Computed values

Calculations on an O atom (neighbours Ga at 1.88 Å (which has 3 O), Ga at 1.91 Å (4 O), Zn at 2.10 Å (5 O), In at 2.33 Å (5 O); 2.9 Å from the defect) at an O vacancy (charge +1; the missing O was bonded to 1 Ga and 2 Zn; nearest metals Ga at 1.8 Å, Zn at 2.0 Å, Zn at 2.2 Å, In at 2.9 Å and Ga at 3.4 Å) in amorphous indium gallium zinc oxide with an atomic ratio of In:Ga:Zn = 5:1:3 with LAK on r2SCAN geometries (remark: a learned potential made the glass; this form is never the stable one in HSE06) yield a net s spin on the atom (in its PAW sphere) of 0.004 electrons and a net p spin on the atom (in its PAW sphere) of 0.040 electrons. Calculations on an N atom (in CH3N; bonded to C, and to 3 Ir of the surface) of the adsorbed product of the step NMe2* → NMe* + CH3* (earlier: NMe2 is adsorbed alone) on adsorbate-free Ir(111) (at a coverage of 0.98/nm²) with r2SCAN ΔSCF on r2SCAN+rVV10 geometries (remark: not checked against measurements; the product may have lower forms) yield a core-level N 1s binding-energy shift (relative to N bonded to H and 2 C in gaseous HNMe2, after adding the adsorbate-free surface's work function) of -1.13 eV, an initial-state part of the N 1s shift (relative to N bonded to H and 2 C in gaseous HNMe2, after adding the adsorbate-free surface's work function) of 3.65 eV and a final-state (screening) part of the N 1s shift (relative to N bonded to H and 2 C in gaseous HNMe2, after adding the adsorbate-free surface's work function) of -4.78 eV. With PBE0-D3(BJ)/SMD//B3LYP-D4 with no outer waters, we obtain for the aqueous complexation reaction [Ga(H$_2$O)$_6$]³⁺ + C$_6$H$_4$NO$_2$⁻ = [Ga(C$_6$H$_4$NO$_2$)(H$_2$O)$_4$]²⁺ + 2 H$_2$O (ligand, in any protonation state: picolinate) (remark: the same calculation in ωB97M-V/SMD missed its lab check; the method's mean absolute error on like measurements is 8.8 log units) a log10 of the binding constant at 25 °C of 20.3. Calculations on o-Hf$_{0.5}$Zr$_{0.5}$O$_2$ (Pca2₁, polar) with 3.12% of O sites vacant and uncompensated ((111) film, 0% biaxial strain, Hf$_{16}$Zr$_{16}$O$_{62}$ SQS cell, single domain, axis 1 = long axis, axis 3 ∥ P (fluorite reference)) with r2SCAN meta-GGA (remark: not checked against measurements) yield an elastic constant C11 of 369 GPa, an elastic constant C22 of 386 GPa, an elastic constant C33 of 360 GPa, an elastic constant C23 of 122 GPa, an elastic constant C13 of 107 GPa and an elastic constant C12 of 145 GPa. Calculations on Cu_W at the (114)[1$\bar{1}$0] symmetric tilt grain boundary in C11b WSi$_2$ (segregation site: most open W, boundary area per solute atom = 0.82 nm²) with r2SCAN meta-GGA (remark: not checked against measurements) yield a segregation energy from a substitutional site in bulk WSi2 (negative if bound) of -1.38 eV. Calculations on the gas-phase dissociative electron attachment e⁻ + Ru(NH2)2 → Ru(NH2)⁻ + NH2 with PBE0-D3(BJ)//ωB97X-D3(BJ) (remark: not checked against measurements; a ground state's spin is unsure) yield a thermochemical threshold energy at 0 K of 2.40 eV. With r2SCAN-D4//ωB97X-D3(BJ), we obtain for the gas-phase dissociative electron attachment e⁻ + GeMe2(SiH3) → GeMe(SiH3)⁻ + CH3 (remark: not checked against measurements) a thermochemical threshold energy at 0 K of 0.77 eV. Calculations on the reaction Ta(CH3O)5(g) + 2 SiH2I2(g) → TaSi2(s) + 5 CO(g) + 15/2 H2(g) + 4 HI(g) with RPBE//rev-vdW-DF2 (remark: this method missed its lab check, putting depositions too far uphill) yield an electronic reaction energy of 11.44 eV, a reaction free energy with each gas at 1 bar (200 °C) of 1.20 eV, a reaction free energy with each gas at 1 bar (300 °C) of -0.51 eV and a reaction free energy with each gas at 1 bar (400 °C) of -2.23 eV. Calculations on the polar Pca2₁ phase of HfO$_2$ with 3.12 cat.% Ba and compensating vacancies on 1.56% of O sites (uniform cation-plane-crossing switching path through Pbcm (oxygen crosses), (001) film, ε$_{biax}$ = +3%, one quasirandom Hf$_{31}$BaO$_{63}$ cell) with r2SCAN+rVV10 (remark: this method missed its lab check; real films switch at far lower fields) yield an intrinsic coercive field from the path's steepest slope (forward) of 16.9 MV/cm and an intrinsic coercive field from the path's steepest slope (backward) of 16.6 MV/cm. With r2SCAN+rVV10, we obtain for monoclinic P21/c Hf$_{0.5}$Zr$_{0.5}$O$_2$ with uncompensated V_O on 4.69% of the O sites (fully relaxed Hf$_{16}$Zr$_{16}$O$_{61}$ supercell, one special quasi-random structure) a mean Bader charge of Hf of 2.68 e, a mean Bader charge of Zr of 2.48 e and a mean Bader charge of O of -1.36 e. With B2GP-PLYP-D3(BJ)//ωB97X-D3(BJ), we obtain for gaseous InCl3(OMe2) (name: trichloro(dimethyl ether)indium) (remark: not checked against measurements) a vertical ionization energy of 11.13 eV, an adiabatic ionization energy of 10.08 eV, a vertical electron affinity of 0.22 eV, an adiabatic electron affinity of 1.50 eV and an anion vertical detachment energy of 2.70 eV. Calculations on an O atom (bonded to 3 Zn; to 4 Zn without the defect; 3.34 Å from the defect) at an O vacancy holding one H (charge -1; as H on metal; the missing O was bonded to 1 Ga and 2 Zn; nearest metals Zn at 1.6 Å, Zn at 1.7 Å, Zn at 2.1 Å, Zn at 2.2 Å and Zn at 3.3 Å) in amorphous In-Ga-Zn oxide (In:Ga:Zn = 1:1:4) with r2SCAN meta-GGA (remark: such values missed their lab check; a learned potential made the glass; it may ionize in a larger cell; metals trap two of the electrons, and in HSE06 such forms are almost never as stable as charge +1; includes a lasting rearrangement of the glass) yield a quadrupole coupling C_Q of ¹⁷O of 4.34 MHz and a field-gradient asymmetry η of 0.54. Calculations on the reaction O-H* + WF6 → O-WF5* + HF on methylated amorphous SiO2 (a model of SiOCH), with 2.8 Si-CH3 and 1.4 OH per nm² (1.45 nm² cell) with optB88-vdW//r2SCAN+rVV10 (remark: r2SCAN+rVV10 missed its lab check on barriers; one patch of a glass that a learned potential made; the slab may have a lower form) yield an activation barrier (from the adsorbed state) of 0.99 eV and a transition-state energy (relative to the separated reactants) of 0.38 eV. With r2SCAN+rVV10//rev-vdW-DF2, we obtain for the step NH* + O* → OH* + N* on the (0001) facet of Ru (remark: the same calculation in rev-vdW-DF2 missed its lab check) an activation barrier from the separately adsorbed reactants of 1.83 eV. Calculations on interstitial O in a stack of amorphous HfO2 between W(110) electrodes (1.2 Å from the electrode's outer plane at interface 1, 8.8×10¹³ per cm²) with HSE06 hybrid DFT (remark: one site in one model; includes a wider rearrangement of the stack; only its sign was checked against measurements) yield a shift of the electron barrier (positive if the effective work function rises) of 0.03 eV. Calculations on an AbA-CbC-stacked bilayer of Janus WSSe (Se-W-S, bottom to top) on MoSe$_2$ (site order bottom to top, uppercase = anion, coherently strained layers) with rev-vdW-DF2 (remark: not checked against measurements; sensitive to the choice of valence shells) yield an energy relative to AbA BaB stacking of 27.53 meV per unit cell and an interlayer spacing between the facing atomic planes of 3.313 Å. Calculations on an O atom (bonded to 1 In and 2 Ga; 2.41 Å from the defect) at an O vacancy holding one H (charge +1; as H on metal; the missing O was bonded to 1 In, 1 Ga and 1 Zn; nearest metals Zn at 1.7 Å, Ga at 2.0 Å, In at 2.6 Å, Ga at 3.1 Å and Ga at 3.2 Å) in amorphous indium gallium zinc oxide with an atomic ratio of In:Ga:Zn = 1:3:2 with r2SCAN meta-GGA (remark: not checked against measurements; a learned potential made the glass; without the cell's charged background, about 0.2 eV higher per unit of positive charge; with the core hole its sign may differ) yield an initial-state O 1s binding-energy shift (relative to its element's mean in the defect-free film) of 0.77 eV and an initial-state O 1s binding-energy shift (relative to the same atom without the defect) of 0.50 eV. With r2SCAN ΔSCF, we obtain for a Ga atom (neighbours O at 1.84, 1.88 and 1.88 Å; H at 1.58 Å; nearest metal Zn at 2.91 Å; 1.58 Å from the defect) at an O vacancy holding two H (charge 0; as two H on metals; the missing O was bonded to 1 In and 2 Ga; nearest metals Ga at 1.6 Å, In at 2.2 Å, Ga at 2.5 Å, Zn at 2.9 Å and Ga at 3.6 Å) in a-InGaZnO$_4$ at a low density of 5.53 g/cm³ (remark: not checked against measurements; a learned potential made the glass) a core-level Ga 2p binding-energy shift (relative to its element's mean in the defect-free film) of -0.03 eV. Calculations on the aqueous complexation of [Cd(H$_2$O)$_7$]²⁺ by C$_6$H$_5$N$_3$ yielding [Cd(C$_6$H$_5$N$_3$)(H$_2$O)$_5$]²⁺ + 2 H$_2$O (ligand, in any protonation state: benzotriazole) with ωB97M-V/SMD//B3LYP-D4 with no outer waters (remark: this method missed its lab check; the method's mean absolute error on like measurements is 8.1 log units) yield a log10 of the binding constant at 25 °C of 0.7 and a standard Gibbs energy of reaction at 25 °C of -4.0 kJ/mol. Calculations on C impurity at the fcc Rh Σ9 (221)[1$\bar{1}$0] symmetric tilt GB (interstitially segregated, 2.31 solute atoms per square nanometre) with r2SCAN + Landauer transport (remark: this method missed its lab check on pure metals' clean boundaries; may not be converged) yield a specific resistance added to the clean boundary's of 0.061 fΩ m², a specific resistance of 0.465 fΩ m², a mean electron reflection probability of 51.2 % and a Landauer conductance per area of 1.101 ×10¹⁵ S/m². With ωB97M-V//ωB97X-D3(BJ), we obtain for fragmentation of a free Cr(OH) molecule into Cr⁺ + OH⁻ by inelastic electron scattering (remark: not checked against measurements) a thermochemical threshold energy at 0 K of 8.71 eV. Calculations on the gas-phase ion-pair formation e⁻ + C6HF5 → C6HF4⁺ (SMILES Fc1[c]cc(F)c(F)c1F) + F⁻ + e⁻ (parent molecule: pentafluorobenzene) with r2SCAN-D4//ωB97X-D3(BJ) (remark: not checked against measurements) yield a thermochemical threshold energy at 0 K of 11.14 eV. With DLPNO-CCSD(T)/CBS//B3LYP-D4 plus ωB97M-V/SMD solvation, we obtain for aqueous Si-N acid hydrolysis of Si(OH)$_3$-NH$_2$ (SiN cluster model) with H$_3$O⁺ (3 added explicit waters, c(etchant) = 1 mol/L, associative path instead of the lowest path located) (remark: this method missed its lab check; ωB97M-V's Si-N barriers are far below those from measured etch rates) a Gibbs energy barrier at 25 °C (largest rise from the reactants or any minimum reached first) of 34.1 kJ/mol. With ωB97X-D3(BJ), we obtain for the reaction of MoO$_2$Cl$_2$ with HI to form MoO$_2$ClI and HCl in the gas phase a Mo-I distance (new bond in the first product) of 2.57 Å, a Mo-I Mayer bond order (new bond in the first product) of 1.12, a Hirshfeld charge on the Mo in the first product of 0.82 e, a H-Cl distance (new bond in the second product) of 1.28 Å and a H-Cl Mayer bond order (new bond in the second product) of 0.99.